First-principles data

At the GGA-PBEsol level, vacancies created by randomly removing N atoms in tantalum mononitride (TaN) (P6̄m2) (2.9 defects per 100 lattice sites, i.e. 6% of the N sublattice) shows a density ρ of 15.2 g/cm3 and a volumetric strain with respect to the ideal crystal with an equal number of sites (error bar of at least 0.5 percentage points) of -0.2 %.
At the GGA-PBEsol level, Ru₈₀C₂₀ as a non-crystalline solid (melt-quench model) (remark: not fully relaxed; a learned potential made the glass) shows a density (ρ) of 11.3 g/cm3.
According to r2SCAN+rVV10, tetragonal (P42/nmc) Hf0.5Zr0.5O2 with S on 6.25% of the anion sites (no applied stress, one SQS realization with cell contents Hf₁₆Zr₁₆O₆₀S₄) (remark: the tetragonal cell is distorted, and is tetragonal only on average) has a density ρ of 7.971 g/cm3 and an effective polar phonon wavenumber of 232 1/cm.
According to r2SCAN+rVV10, Sn-doped polar orthorhombic HfO₂ (Pca2₁) with Sn on 6.25% of cation sites ((001) film, ε_xx = ε_yy = -2%, single SQS cell (Hf₃₀Sn₂O₆₄)) has a density ρ of 10.655 g/cm3 and an effective polar phonon wavenumber of 331 1/cm.
At the r2SCAN+rVV10 level, polar orthorhombic (Pca21) ZrO₂ with Be on 3.12% of the cation sites and compensating vacancies on 1.56% of the O sites ((001) film, ε_xx = ε_yy = 0%, single SQS cell (Zr₃₁BeO₆₃)) shows a density ρ of 5.879 g/cm3 and an effective polar phonon wavenumber of 294 1/cm.
At the rev-vdW-DF2 level, solid Cu4(C3H9O3P)4(O2CCF3)4 (C3H9O3P has SMILES COP(OC)OC) (molecular crystal, space group P-1, 2 formula units per primitive cell, an ordered model of a disordered crystal) shows a density ρ of 1.940 g/cm3 and a lowest zone-center optical phonon frequency of 14 1/cm.
At the r2SCAN+rVV10 level, monoclinic (P21/c) ZrO2 with La on 12.5% of the cation sites and compensating vacancies on 3.12% of the O sites, with the dopants filling adjacent cation planes in turn, normal to the polar phase's a axis (Zr₂₈La₄O₆₂ supercell, cell shape and volume relaxed to zero stress) shows a density ρ of 5.871 g/cm3 and an effective polar phonon wavenumber of 315 1/cm.
At the r2SCAN+rVV10 level, m-phase HfO₂ (P21/c), La dopant at 6.25% of cation sites, O vacancies at 1.56% (charge-compensating) and 3.12% (uncompensated) of O sites (no applied stress, one SQS realization with cell contents Hf₃₀La₂O₆₁) shows a density ρ of 9.938 g/cm3 and an effective polar phonon wavenumber of 334 1/cm.